Computed values

crystal; symmetry; system; functional; remark; result
PdNiIn2Bi; P3m1; +2.25% biaxial strain in the (10-10) plane, other dimensions held; r²SCAN; -; "average DOS within approximately ±0.2 eV of the Fermi level 0.497 states/eV per atom; mean biaxial stress (tension positive) 3.463 GPa"
gamma-molybdenum monocarbide; P-6m2, hexagonal; shear strain of +3.6% between the [0001] and [11-20] directions; PBEsol; -; "average DOS within approximately ±0.2 eV of the Fermi level 0.218 states/eV per atom; avg. Fermi velocity v_F 5.630 10⁵ m/s; total energy per atom referenced to zero strain 11.40 meV atom⁻¹; shear stress 9.953 GPa"
D03 Ni3Sn; -; at p = 16 GPa; v2-sregTM; -; "average DOS within approximately ±0.2 eV of the Fermi level 0.632 states/eV per atom; avg. Fermi velocity v_F 5.065 10⁵ m/s"
tetragonal Cu2 Sn2 Y1; P4/nmm, tetragonal; +2% biaxial (001) strain at constant perpendicular cell length; PBEsol; doubtful; average DOS within approximately ±0.2 eV of the Fermi level 0.329 states/eV per atom
rhombohedral Ba1 Ni6 Sr1; R-3m, rhombohedral; -; r²SCAN; -; average DOS within approximately ±0.2 eV of the Fermi level 0.853 states/eV per atom
Ba5AuZn4; P4/mmm; +1.5% uniaxial strain along [100], other dimensions held; HSE06; -; "average DOS within approximately ±0.2 eV of the Fermi level 0.815 states/eV per atom; total energy per atom referenced to zero strain 1.084 meV atom⁻¹; axial stress under uniaxial loading (tensile positive) 0.575 GPa"
trigonal C3 Mo1 Ta1 Ti1; P3m1, trigonal; uniaxially strained by -3% along [0001]; M11-L; -; average DOS within approximately ±0.2 eV of the Fermi level 0.417 states/eV per atom
trigonal Eu2 O2 Se1; P-3m1, trigonal; uniaxially strained by +1.5% along [11-20]; PBEsol; -; "average DOS within approximately ±0.2 eV of the Fermi level 1.931 states/eV per atom; spin polarisation near the Fermi level 98.65 %; largest atomic spin magnetic moment 6.113 μ_B; total energy per atom referenced to zero strain 1.218 meV atom⁻¹; axial stress under uniaxial loading (tensile positive) 1.507 GPa"
tetragonal Fe1 Ge2 Mn1; P4/mmm, tetragonal; biaxially strained by -1.5% in the (100) plane; N12; -; "average DOS within approximately ±0.2 eV of the Fermi level 0.751 states/eV per atom; avg. Fermi velocity v_F 2.977 10⁵ m/s; spin polarisation near the Fermi level -35.54 %; largest atomic spin magnetic moment 0.606 μ_B; total energy per atom referenced to zero strain 6.754 meV atom⁻¹; mean biaxial stress (tension positive) -5.834 GPa"
tetragonal Ga5 Mn2 Ti1; I4/mmm, tetragonal; -; TASK; -; "average DOS within approximately ±0.2 eV of the Fermi level 0.280 states/eV per atom; spin polarisation near the Fermi level -35.91 %; largest atomic spin magnetic moment 3.555 μ_B"
monoclinic Hf4 Mo3; C2/m, monoclinic; -; r2SCAN-L; -; average DOS within approximately ±0.2 eV of the Fermi level 1.142 states/eV per atom
monoclinic P3 W2; C2/m, monoclinic; at the lattice parameters of W2As3; r²SCAN; -; average DOS within approximately ±0.2 eV of the Fermi level 0.399 states/eV per atom